Calculated properties

Sr2In3 [Fdd2, #43], (1 0 0)-oriented surface, 8.5 Å film by r2SCAN → N(E) within ~0.2 eV of E_F 0.668 states/eV per atom